Computed values

TiO₂:La,Sb (rutile, 1 La_Ti + 1 Sb_Ti in 16 f.u.), most stable configuration found, fully relaxed cell, P1 symmetry | DFT-PBEsol (remark: not checked against measurements; the rutile cell is partly reconstructed; the rutile cell can't hold a distortion that may lower it) | calculated band gap 1.9 eV
(Sc, V) co-doped monoclinic Hf₀.₅Zr₀.₅O₂ (P21/c) with 9.38% Sc and 9.38% V on the cation sites, unstressed, disorder represented by a single Hf₁₃Zr₁₃Sc₃V₃O₆₄ quasirandom cell | DFT-HSE06 (remark: not checked against measurements) | calculated band gap (counting any defect levels) 3.6 eV
a bilayer of SnSSe (S-Sn-Se from the bottom) in AbC AcB stacking, sites lettered from the bottom, anions in capitals | HSE06 on r²SCAN+rVV10 geometries (remark: not checked against measurements) | calculated band gap 1.4 eV
polar orthorhombic (Pca21) Hf0.5Zr0.5O2 with Y on 3.12% of the cation sites and F on 1.56% of the anion sites, stress-free, one quasi-random Zr16Hf15YO63F cell | DFT (LDA) (remark: not checked against measurements) | calculated band gap (counting any defect levels) 4.0 eV
Hf₀.₅Zr₀.₅O₂ (polar orthorhombic, No. 29) doped with Al and Ta on 6.25% and 6.25% of the cation sites respectively, epitaxially strained to the (001) plane of the polar phase at -2% biaxial strain, in its own lowest-energy orientation, single Hf₁₄Zr₁₄Al₂Ta₂O₆₄ SQS | DFT-r2SCAN (remark: not checked against measurements) | calculated band gap (counting any defect levels) 4.2 eV
non-polar orthorhombic HfO₂ (space group Pbcn) co-doped with 3.12 cat.% Y and 3.12 cat.% V, unstressed, disorder represented by a single Hf₃₀YVO₆₄ quasirandom cell | HSE06 on r²SCAN+rVV10 geometries (remark: not checked against measurements) | calculated band gap (counting any defect levels) 3.7 eV
wurtzite Al0.67Sc0.33N with Mg on 4.17% of the cation sites and Ti on 4.17% of the cation sites, stress-free, one quasi-random Al28Sc16Ti2Mg2N48 cell, lowest unconstrained path found for polarization reversal in 48 formula units | HSE06 on r²SCAN+rVV10 geometries | calculated band gap (at the transition state) 2.4 eV
wurtzite-structure BeO with 8.33% of its cation sites occupied by Zn, no applied stress, one quasirandom Be₄₄Zn₄O₄₈ supercell, single-domain homogeneous reversal by way of the h-BN-type structure | HSE06 on r²SCAN+rVV10 geometries | calculated band gap (at the transition state) 7.1 eV